Simulation summary

formula, space group, method, result
RbGdPt4, F-43m, DFT (r2SCAN), largest atomic magnetic moment 7.10 μB; saturation magnetisation μ_0M_s 0.73 T; absolute spin polarisation at the Fermi level 31 %; energetic preference for ferromagnetism over the lowest-lying alternative ordering 15 meV per magnetic atom
Hg3Se2S, C2, HSE06+D3, magnetic moment per atom 0.00 Bohr magnetons per atom